DFT results

| Compound | Space group | Method | Atomic volume [Å³/atom] |
|---|---|---|---|
| Ba2Sn6Te9 | P-31m | r²SCAN | 36.3 |